Simulation summary

Ge₄Se₃ (P3̄1m) by HSE → calculated minimum direct energy gap 0.88 eV, density ρ 4.55 g/cm³, decomposition energy (negative if stable) 33 meV atom⁻¹